DFT results

| formula | space group | theory | result | experimental value |
|---|---|---|---|---|
| PbF2 | P-62c, No. 190 | r2SCAN meta-GGA | total magnetic moment per atom 0.00 μB/atom | - |
| K2NaAl(BO3)2 | P-3m1, No. 164 | r2SCAN meta-GGA | E_f -2.50 eV atom⁻¹ | - |
| Ir2Cu5Al8 | P4/mmm | r2SCAN meta-GGA | total magnetic moment per atom 0.00 μB/atom | - |
| cinnabar-type HgSe | - | HSE06 hybrid DFT | theoretical band gap 1.25 eV | HgSe (F-43m): band gap = 0.0 eV (zero-gap material) |